C₁₅H₁₂CoN₆O₃ [P-1], (100) slab, terminated by N (out of CNH₂) over N, C (out of C₃NH), C, C, 2 C, H, C₂NH (out of C₃NH), C, C, NH, CH₂ (out of CNH₂) and H | r2SCAN+rVV10 | tensile surface stress averaged over directions -0.1 N/m
C₁₀H₄O₄Pb [P-1], (101) slab, terminated by O over O and C | r2SCAN+rVV10 | tensile surface stress averaged over directions 0.0 N/m
LiNb10O18 [P21/c], (001) surface, ending in half a plane of O over O, Nb, half a plane of O, Nb, 2 O, Nb, O, O, O, Nb, O, Nb, Li, Nb, O, Nb, O, O, O, Nb, 2 O, Nb and 2 O | r²SCAN | tensile surface stress averaged over directions -1.3 N/m
Nb₅N₆ [P6₃/mcm], (10-12) slab, terminated by N over Nb, N and Nb | r²SCAN | tensile surface stress averaged over directions 0.5 N/m
FeB-type NdPt, (100) slab, terminated by Nd over Pt | r²SCAN | tensile surface stress averaged over directions 1.6 N/m
Cs₂TaCl₆ [Fm-3m], (111) slab, terminated by Cs over 3 Cl | r2SCAN+rVV10 | tensile surface stress averaged over directions 0.2 N/m
L21 ThAu₂In, (100) slab, terminated by a half-occupied layer of Au over ThIn | r²SCAN | tensile surface stress averaged over directions 0.3 N/m
Mo5Ge3 [I4/mcm], (100) surface, ending in Mo over Ge | r²SCAN | tensile surface stress averaged over directions 2.2 N/m